First-principles data

cubic ordered Ga0.25Al0.75P (P-43m), Na atom occupying an Al lattice site (NaAl), chemically ordered alloy by HSE => r_min(Na–P), charge state q = -2 2.57 Å, magnitude of the Na displacement from its lattice site for defect charge -2 0.02 Å